Simulation summary

HSE06 predicts that H interstitial near the a-Al2O3/β-Ga2O3(-201) interface (0.2 Å into the β-Ga2O3 from interface 1, bonded to 1 O at charge +1, bonded to 3 Al at charge -1) (remark: one site in one model; one charge is only metastable; includes a wider rearrangement of the stack; not converged with the cell's size; this method missed its lab check; includes rebonding) has a vertical level above valence band of β-Ga2O3 (charge 0 to +1) of 1.65 eV, a reorganisation energy released in charge state +1 after vertical charge transition from 0 of 4.18 eV and a configuration-coordinate difference ΔQ between the +1 and 0 charge states of 14.6 amu^½ Å.